First-principles data

Within PBEsol, a Ta(Na) center in barium sodium phosphide (BaNaP6) in Cm (substitution level 1/4) (remark: doubtful: it includes the strain energy of another functional's geometry) is found to have a substitution energy of 1.54 eV. Within WC, Si substituting for P (next to 4 Ga) in Ga5AlP6 in C222 (1 in 12) (remark: doubtful: it includes the strain energy of another functional's geometry) is found to have a substitution energy of 1.77 eV. A Hf(Ti) center (next to 6 Si, 2 Ti and 4 W) in titanium tungsten molybdenum silicide (Ti2WMoSi4) in Pmm2 (substitution level 1/8) was studied in MACE-MPA-0 (machine-learned potential), where its substitution energy equals 0.13 eV. A Ta(W) center (site 1 of 4) in W4S7Se in P3m1 (substitution level 1/16) was studied in rev-vdW-DF2 (remark: doubtful: it includes the strain energy of another functional's geometry), where its substitution energy equals -0.80 eV. Within optB88-vdW, an As(Te) center (site 2 of 6) in ZrHfSeTe3 in P3m1 (substitution level 1/18) (remark: doubtful: it includes the strain energy of another functional's geometry) is found to have a substitution energy of 0.73 eV. Within PBE+D3, a Hg(Li) center in AlLiPI in R3m (substitution level 1/7) (remark: doubtful: it includes the strain energy of another functional's geometry) is found to have a substitution energy of 0.58 eV. Cu substituting for Fe in FeCoB in Fmmm (1 in 12) was studied in PBEsol, where its substitution energy equals 0.95 eV. A Sb(Ge) center in A15 Nb3Ge (substitution level 1/8) was studied in PBEsol, where its substitution energy equals 0.09 eV. A Sn(Zr) center in zirconium chloride (ZrCl3) in P63/mcm (substitution level 1/6) was studied in LDA (remark: doubtful: it includes the strain energy of another functional's geometry), where its substitution energy equals 2.43 eV. Within PBEsol, a N(O) center (next to 1 Nb and 2 Ta) in tantalum niobium oxide (TaNbO5) in Pmc21 (substitution level 1/20) is found to have a substitution energy of 4.41 eV. Within LDA, a S(P) center in calcium copper phosphide (CaCuP) in P63/mmc (substitution level 1/8) (remark: doubtful: it includes the strain energy of another functional's geometry) is found to have a substitution energy of -0.28 eV. An In(Si) center in CdNa2SiO4 in C2221 (substitution level 1/4) was studied in LDA (remark: doubtful: it includes the strain energy of another functional's geometry), where its substitution energy equals 7.59 eV. Within PET-OMat-S (machine-learned potential), a Ti(Mn) center in AlB2-type MnB2 in P6/mmm (substitution level 1/8) is found to have a substitution energy of -1.87 eV. Within PET-OMat-S (machine-learned potential), Br substituting for S in rock-salt BaS in Fm-3m (1 in 16) is found to have a substitution energy of 0.19 eV. A Se(S) center (site 1 of 3) in MoWS3Te in P3m1 (substitution level 1/12) was studied in PET-MAD-S 1.6+D3(BJ) (machine-learned potential), where its substitution energy equals 0.52 eV. Within PBE, a B(Si) center in stishovite (SiO2) in P42/mnm (substitution level 1/8) is found to have a substitution energy of 4.68 eV. An O(N) center (next to 1 Ge and 3 Zn) in ZnGeN2 in P3m1 (substitution level 1/18) was studied in PBE, where its substitution energy equals -2.68 eV. Nb substituting for Ta in TaWSi4 in Cmmm (1 in 6) was studied in r2SCAN (remark: doubtful: it includes the strain energy of another functional's geometry), where its substitution energy equals -0.20 eV. Within PET-MAD-S 1.6 (machine-learned potential), a Ge(Al) center (site 2 of 4) in yttrium gallium aluminum nitride (YGaAl4N6) in Cm (substitution level 1/8) is found to have a substitution energy of 2.86 eV. Within r2SCAN, a Ta(Nb) center in NbHfCN in R3m (substitution level 1/7) is found to have a substitution energy of -0.05 eV. Within PBE, a Bi(Si) center in NbSiC2 in R3m (substitution level 1/7) (remark: doubtful: it includes the strain energy of another functional's geometry) is found to have a substitution energy of 3.05 eV. A P(Se) center (site 4 of 4) in niobium tungsten selenide (NbWSe4) in P-3m1 (substitution level 1/24) was studied in PBE (remark: doubtful: it includes the strain energy of another functional's geometry), where its substitution energy equals 1.30 eV. A C(N) center (site 1 of 8) in Ge2SiN4 in Pm (substitution level 1/16) was studied in PBE+D3(BJ) (remark: doubtful: it includes the strain energy of another functional's geometry), where its substitution energy equals 2.76 eV. Within MACE-MPA-0 (machine-learned potential), an O(N) center in hexagonal antiperovskite Ba3NaN (substitution level 1/6) is found to have a substitution energy of -3.64 eV.